Computed values

Task: estimate the HSE06 result for niobium at the molybdenum position adjacent to hydrogen in an interstitial position in 2H-MoS₂ (2H polytype, at the measured lattice, charge 0, Cs symmetry, local vibrational mode: the 2nd highest of 3, a bend or wag of H across its bond to S) (remark: the structure may be metastable in r2SCAN).
Answer: harmonic wavenumber 569 cm-1